{"formula": "bare Si₀.₅Ge₀.₅(100) slab with surface dimers buckled in a p(2 × 2) pattern", "case": "C atom (bonded to 2 C and O) of intact adsorbed hexafluoroacetylacetone (enol), coverage 0.82 per nm²", "xc": "r2SCAN ΔSCF on r2SCAN+rVV10 geometries", "remark": "its lab check passed, but had no case like this; one random arrangement of the alloy; less sure, as electrons probably drifted into a level that the hole pulls down", "C 1s core ionization energy (relative to the vacuum level of the surface with no adsorbate, calibrated using one experimental peak) [eV]": 291.50}
{"formula": "clean Ru(0001) surface", "case": "C atom (in C13H17HfO; bonded to 3 H and O) of reacted Hf(MeCp)2Me(OMe) (split into C13H17HfO (on Ru) and CH3 (on Ru)), coverage 0.63 per nm²", "xc": "RPBE ΔSCF on r2SCAN+rVV10 geometries", "remark": "its lab check passed, but had no case like this; other products may be lower", "C 1s core-level binding energy relative to EF (calibrated against one experimental peak) [eV]": 286.12}